Calculated properties

r2SCAN+rVV10 predicts that K3HTe [Pm-3m] has an avg. Bader vol. (K) of 22.7 Å³, an avg. Bader vol. (H) of 15.6 Å³ and an avg. Bader vol. (Te) of 64.6 Å³.
r²SCAN gives Ge7Sc3 [Cmmm, No. 65] a 3d-projected local density of states at the Fermi level per eV per scandium atom of 0.42, a 4s-projected local density of states at the Fermi level per eV per germanium atom of 0.043 and a 4p-projected local density of states at the Fermi level per eV per germanium atom of 0.22.
r²SCAN predicts that CuGa3Ti12 [P4/mmm, No. 123] has a mean atomic volume of 16.0 Å³/atom.
r²SCAN gives Ba3La [P-6m2, No. 187] a formation energy of 0.10 eV per atom.
r²SCAN gives H3O8TiY3 [P21/m, No. 11] a hole mass along the b-axis of 0.93 m_0, an effective mass of holes at an angle of 12° to [101] of 13 m_0 and an effective mass of holes at an angle of 16° to [10−1] of 46 m_0.
HSE06 gives C10H21ClCuN3Si [P-1, No. 2] a calculated direct band gap of 5.11 eV and a calculated fundamental gap including spin–orbit effects of 5.02 eV.
r²SCAN predicts that FeRh3 [P63/mmc, No. 194] has a mean atomic volume of 13.5 Å³/atom.
r2SCAN+rVV10 predicts that Br3Os2Th4 [P-3m1, No. 164] has a Fermi-level DOS including spin-orbit effects of 0.57 per eV per atom.
r²SCAN gives CuSe4V2 [Pm, No. 6] a total magnetic moment per atom of 0.44 Bohr magnetons per atom.
r²SCAN gives Mo3Nb4Ti4 [C2/m, No. 12] a K0 of 167 GPa.
r²SCAN gives F5HHg2 [Cmcm, No. 63] a distance to the convex hull of 101 meV atom⁻¹, a cohesive energy of the solid of 2.48 eV per atom, a theoretical density of 5.76 g/cm3 and an E_form (SOC) of -1.507 eV per atom.
r2SCAN+U shifted to the HSE06 gap gives FMnO [P41212, No. 92] a long-wavelength refractive index of 2.16, a high-frequency relative permittivity of 4.68, a 589 nm refractive index of 2.42, a long-wavelength Δn of 0.091, a birefringence at 589 nm of 0.057 and a direct absorption onset at α = 1 μm⁻¹ of 2.34 eV.